gaseous SnF2(OH)2, name: difluorodihydroxotin; binary-encounter-Bethe (BEB) theory on G0W0 levels//ωB97X-D3(BJ) (remark: not checked against measurements); total electron-impact ionization cross section at 15 eV: 0.275 Å²; total electron-impact ionization cross section at 20 eV: 1.88 Å²; total electron-impact ionization cross section at 30 eV: 4.77 Å²; total electron-impact ionization cross section at 50 eV: 7.72 Å²; total electron-impact ionization cross section at 70 eV: 8.82 Å²; total electron-impact ionization cross section at 100 eV: 9.18 Å²
gaseous MnF3, name: manganese trifluoride; binary-encounter-Bethe (BEB) theory on G0W0 levels//ωB97X-D3(BJ) (remark: not checked against measurements); total electron-impact ionization cross section at 15 eV: 0.0744 Å²; total electron-impact ionization cross section at 20 eV: 1.16 Å²; total electron-impact ionization cross section at 30 eV: 3.20 Å²; total electron-impact ionization cross section at 50 eV: 5.39 Å²; total electron-impact ionization cross section at 70 eV: 6.35 Å²; total electron-impact ionization cross section at 100 eV: 6.88 Å²